Simulation summary

Crystal, Symmetry, Method, Surface energy [J/m²]
Cs4NaSnWO3F9(10-2) surface, "P2_1/m, No. 11", r2SCAN, 0.22
Co2GeAs3(001) surface, "P2_1, No. 4", r2SCAN, 1.16